[DFT-HSE06] romarchite (SnO), point defect Hf_Sn (remark: a charge may not be stable; a further charge may be stable; this method missed its lab check): highest stable charge state = 1 e
[DD-RSH-CAM] MgO (#225), point defect F_i (remark: a lower state may be missing; the guest may have taken a host atom's site; a further charge may be stable; this method missed its lab check): highest stable charge state = 1 e
[DFT-HSE06] C (Fd-3m), interstitial F (remark: a lower state may be missing; this method missed its lab check): highest stable charge state = 1 e, minimum stable charge state = -1 e
[DFT-HSE06] ferroelectric orthorhombic ZrO2, point defect Cl_i (remark: a lower state may be missing; the guest may have taken a host atom's site; a further charge may be stable; this method missed its lab check): highest stable charge state = 1 e, minimum stable charge state = -2 e
[DD-RSH-CAM] ordered Sc0.125Al0.875N (#8), point defect Ta_Al, ordered alloy, Wyckoff position 2a, coordinated by 4 N at an average distance of 1.91 Å: highest stable charge state = 2 e
[DD-RSH-CAM] ordered Ge0.25Si0.75 (#115), point defect Na_i, alloy with ordered site occupancies (remark: a lower state may be missing; this method missed its lab check): highest stable charge state = 1 e, minimum stable charge state = 0.00 e
[DFT-HSE06] beta-Si3N4 (P63/m), C on N's site, on the 2c site with 3 Si neighbours at a mean 1.73 Å (remark: not checked against measurements): highest stable charge state = 1 e, minimum stable charge state = -1 e
[DD-RSH-CAM] 2H-MoS2 (#194), point defect W_i (remark: a lower state may be missing; this method missed its lab check): highest stable charge state = 3 e